| Compound | Space group | Functional | Result |
|---|---|---|---|
| Mg$_3$Al$_2$Se$_6$ | R3 | r2SCAN+rVV10 and r2SCAN | maximum TSM electromechanical coupling k² 2.9 %; maximum effective transverse piezoelectric coefficient e$_{31}$,f 0.26 C/m2; highest figure of merit for piezoelectric energy harvesting 1.1 GPa |
| Li15Pd4 | I-43d | r2SCAN | λ 0.28; relative contribution of the three lowest phonon branches to λ 10 %; T$_c$ 0.00 K; T$_c$^aniso 0.00 K; phonon-enhanced Sommerfeld coefficient 17 mJ/(K² mol of formula units); electronic density of states N(E$_F$) for both spin directions 0.30 per eV per atom |
| thallium bismuth ditelluride | R$\bar{3}$m | r2SCAN+rVV10 | root-mean-square displacement of Tl along one axis at 298 K 0.152 Å; root-mean-square displacement of Bi along one axis at 298 K 0.120 Å; root-mean-square displacement of Te along one axis at 298 K 0.106 Å |
| Cu2CrTe4 | I-42m | r2SCAN+rVV10 | highest phonon frequency ω$_{max}$ 286 cm^-1; mean vibrational frequency 131 cm^-1; first-moment Debye temperature 251 K; maximum phonon gap width Δω$_{max}$ 63 cm^-1; vibrational energy at 0 K 24.4 meV atom⁻¹; specific heat at constant volume at 298 K 0.242 kJ/(kg K) |